DFT results

compound  symmetry  system  functional  result  experiment
Rb2CaSiO4  I-4  (100) surface  r²SCAN  surface energy 0.64 J/m²  -
CdMg2Sb2  Ibca  -  r²SCANh  volume 29.8 Å³ per atom  -
MnFeAl3Si  Amm2  (010) surface  r²SCAN  surface energy 1.58 J/m²  -
PtMn3B4  Pmmm  -  r²SCAN  largest atomic moment 3.15 μB; magnetisation 0.00 T; size of the spin polarisation at Fermi level 0.00 %; lead of parallel spins over the best other order -83 meV per magnetic atom  -
Ga18Mg11S36  P1  -  r²SCAN  calculated band gap 3.14 eV  -
Cs2Li2CuGaS4  Ibam  (103) surface  r²SCAN  surface energy 0.42 J/m²  -
diamond cubic Si  Fd-3m  (100) surface  r²SCAN  surface energy 1.49 J/m²  surface energy = 1.36 J/m² (diamond, single crystal, (100) face)
(101)-oriented Sn2HfBa3O9 surface  P4/mmm  -  r²SCAN  surface energy 1.37 J/m²  -
PaAu4Sb3P8F48  P-1  -  HSE06+D3  formation energy -2.44 eV per atom  -
WZnN2  P63mc  -  HSE  calculated band gap 0.39 eV  -
(0001)-oriented Au2Zr4C3 surface  R-3m  -  r²SCAN  surface energy 0.83 J/m²  -
(010)-oriented lithium tetrasilicate surface  Ccc2  -  r²SCAN+rVV10  semilocal ionisation energy 7.00 eV; semilocal electron affinity 0.95 eV  -
PaNF  R-3m  -  HSE  calculated least direct gap 0.67 eV  -
LiNb12C9O6  C2/m  -  r²SCAN  shear modulus 79.1 GPa; Young's modulus 198 GPa  -
EuLaN3  Cmcm  -  r²SCAN  magnetic moment 1.14 μB per atom  -
YPdTe2  P-3m1  (0001) surface  r²SCAN+rVV10  work function 5.64 eV  -
In3Tl2KSe6  C2/m  -  r²SCAN+rVV10  bulk modulus 47 GPa  -
RbSr2Y2Ge2O8(AsO4)  I41/acd  -  HSE  formation energy -2.54 eV per atom  -
(11-4)-oriented Bi3KO3SIF surface  P21/m  -  r²SCAN+rVV10  surface energy 0.53 J/m²  -
Ac3Sc2AsS6  Cmc21  -  r²SCAN+rVV10  formation energy -2.25 eV per atom  -
kesterite CZSiS  -  -  DD-RSH-CAM with spin-orbit coupling  calculated excess of the least direct gap over the band gap by DD-RSH-CAM 0.00 eV  -
spinel CdLu2Se4  -  -  HSE  calculated band gap 1.51 eV  -
Cr3Ti3O  Fd-3m  -  GGA-PBEsol  bulk modulus 213 GPa  -
Ba2XeO6  Fm-3m  -  HSE  calculated least direct gap 4.00 eV; calculated band gap with spin-orbit coupling 4.01 eV  -